First-principles data

Task: estimate the RPBE result for Sc2InGaSiO8 [Cm].
Answer: calculated smallest direct gap 3.295 eV

Q: What does optB88-vdW give for a two-dimensional crystal of tin diselenide (remark: without LO-TO splitting)?
A: The highest optical phonon frequency at Γ is 249 cm^-1.

Task: estimate the vdW-DF-C09 result for Pb4Hf4C5Ge3 [No. 156] (remark: doubtful: it includes the strain energy of another functional's geometry).
Answer: ΔHf 0.66 eV atom⁻¹

Q: What does DFT (r2SCAN) give for PtRu [No. 123]?
A: The volume is 14.4 Å3/atom.

Task: estimate the DFT (r2SCAN) result for TaVMoO8 [Cm].
Answer: electron effective mass 1.22 m_e

Task: estimate the SevenNet-0 (machine-learned potential) result for Nb2CIn MAX phase [P63/mmc].
Answer: lowest Γ-point phonon frequency excluding acoustic modes (imaginary reported as negative) 39.88 cm^-1

Q: What does DFT (LDA) give for PbRb2GeO4 [No. 5] (remark: doubtful)?
A: The electron effective mass is 1.72 m_e.

Task: estimate the PBE+D3(BJ) result for hexagonal mercuric oxide (ε_biax = +1.5% in the (0001) plane).
Answer: lowest Γ-point phonon frequency excluding acoustic modes (imaginary reported as negative) 35.70 cm^-1

Q: What does DFT-PBEsol give for VGe2Sb [No. 160] (ε_biax = +3.6% in the (0001) plane)?
A: The relative change in the (0001) interplanar spacing is -2.335 %.

Task: estimate the LAK result for WN [I4/mmm].
Answer: electronic density of states near the Fermi level (within about 0.2 eV) 0.373 states/eV per atom

Q: What does DFT-PBE give for Ni2Zr3CoSi3 [No. 156] (ε_biax = -1% in the (0001) plane)?
A: The relative change in the (0001) interplanar spacing is 1.192 %.

Task: estimate the DFT (r2SCAN) result for a sheet of NbWTe4.
Answer: lowest Γ-point phonon frequency excluding acoustic modes (imaginary reported as negative) 71.63 cm^-1

Q: What does DFT (r2SCAN) give for In3Sc4N7 [No. 166] (R-3m chemical order, 29% hetero-pairs) (remark: doubtful: it includes the strain energy of another functional's geometry)?
A: The ΔE relative to the R-3m ordered structure (14% unlike pairs) is 7.468 meV per atom.

Q: What does DFT (r2SCAN) give for Sn2Ni2La [No. 139]?
A: The electronic density of states near the Fermi level (within about 0.2 eV) is 0.759 states/eV per atom.

Q: What does DFT-PBEsol give for a two-dimensional crystal of MoTaS4 (biaxial strain ε∥ = +1.5%)?
A: The electronic density of states near the Fermi level (within about 0.2 eV) is 0.413 states/eV per atom, the E_strained − E_unstrained is 6.567 meV per atom and the average in-plane stress (tensile positive) is 2.331 N/m.

Task: estimate the DFT-PBE result for InY3N4 [No. 12] (C2/m chemical order, 46% hetero-pairs).
Answer: volume 14.4 Å3/atom